Task: estimate the BEEF-vdW on rev-vdW-DF2 geometries result for an ordered monolayer of the phosphonic acid C4H11O3P (R-PO(OH)2 → RPO3* + H2, R = butyl) on adsorbate-free Au(111) surface (coverage 4.58 molecules nm⁻², 1 per surface cell) (remark: this kind of calculation missed its lab check; such changes were mostly too negative; without the herringbone reconstruction).
Answer: work function difference (coated minus uncoated) 0.27 eV

Task: estimate the r2SCAN molecular dynamics result for the recoil ejection of Hf(OH) from the surface of amorphous HfO2 with 6.7 OH per nm² (kick along the outward normal to the group Hf(OH) as a whole, which has 5 Hf-O bonds to the surface and whose Hf lies 3.64 Å below the highest atom, 1.19 nm² cell at 0 K, one trajectory after a recoil of 21.96 eV, the departing fragment being the kicked atoms with any ligands that hung on them, less any that have broken away) (remark: may be off, as the trajectory didn't conserve energy well; a learned potential made the glass).
Answer: peak force opposing the fragment's departure 7.03 eV/Å and height gained by the departing fragment at the maximum pull-back force 1.17 Å